Calculated properties

NiPtO4 (space group P-3m1) (2 + 2 superlattice) was studied in r²SCAN+rVV10, where its volume equals 10.6 Å3/atom.
Within HISS+SOC, CdI2-type NiO2 is found to have a hole effective mass (harmonic mean over directions) of 1.994 m₀.
Within PET-OMat-S (machine-learned potential), an isolated sheet of Mn2Ga2Se5 (remark: not the ground state; doubtful: it includes the strain energy of another functional's geometry) is found to have an enthalpy of formation of -0.50 eV per atom.
An isolated sheet of Po2Bi2S was studied in r²SCAN+D3(BJ), where its calculated band-gap energy equals 0.90 eV.